formula  space group  functional  result
Nb4Ir5Sb5  I-4, No. 82  r2SCAN  energy above the convex hull 0.0 meV/atom; atomisation energy per atom 5.91 eV atom⁻¹; volumetric mass density 10.93 g/cm^3; formation energy with SOC -0.605 eV atom⁻¹
MgCuAl  Imma, No. 74  r2SCAN  Cu 3d orbital occupancy per atom 9.8; normalized first moment of the occupied Cu 3d projected density of states about E_F -3.87 eV; Al 3p orbital occupancy per atom 3.1; normalized first moment of the occupied Al 3p projected density of states about E_F -3.70 eV
C12H26N2O10  P-1, No. 2  r2SCAN+rVV10  elastic constant C45 -6.6 GPa; elastic constant C46 -2.2 GPa; elastic constant C56 2.3 GPa
Sc2InGa  P4/mmm  r2SCAN  electric field gradient (EFG) V_zz at scandium nuclei 0.51 ×10²¹ V/m²; η of the EFG at Sc 0.00; Sc NQCC (absolute value) 2.69 MHz; highest ν_NQR(Sc) 0.576 MHz; electric field gradient (EFG) V_zz at indium nuclei -11.6 ×10²¹ V/m²; η of the EFG at In 0.00